Calculations on a Zn atom (neighbours O at 1.95, 1.96 and 1.97 Å; H at 1.70 Å; nearest metal Ga at 2.96 Å; 1.7 Å from the defect) at interstitial H (charge -1; as H on metal; nearest metals Zn at 1.7 Å, Ga at 1.7 Å, Ga at 2.6 Å, Ga at 2.6 Å and Ga at 3.3 Å) in amorphous Ga-Zn-O with Ga:Zn = 5:1 with LAK ΔSCF on r2SCAN geometries (remark: not checked against measurements; a learned potential made the glass; usually not the lowest form at this charge; without the cell's charged background, about 0.2 eV higher per unit of positive charge) yield a core-electron binding energy shift ΔCEBE of Zn 2p from the Zn mean in the defect-free film of 0.05 eV.
With r2SCAN ΔSCF, we obtain for a Zn atom (with a share of the trapped electrons; neighbours O at 1.89, 2.04 and 2.14 Å; nearest metal Zn at 2.39 Å; 3.36 Å from the defect) at interstitial H (charge -1; as a hydroxyl; nearest metals Zn at 2.2 Å, Zn at 2.4 Å, Ga at 2.4 Å, Zn at 2.7 Å and Zn at 2.8 Å) in a-InGaZnO (In:Ga:Zn = 1:3:6) (remark: not checked against measurements; a learned potential made the glass; metals trap two of the electrons, and in HSE06 such forms are almost never as stable as charge +1; includes a lasting rearrangement of the glass; without the cell's charged background, about 0.2 eV higher per unit of positive charge) a core-electron binding energy shift ΔCEBE of Zn 2p from the Zn mean in the defect-free film of -0.05 eV.